Calculated properties

HfZr6GeO16 (C2) by PBEsol (remark: doubtful: it includes the strain energy of another functional's geometry) => E_f -3.4 eV/atom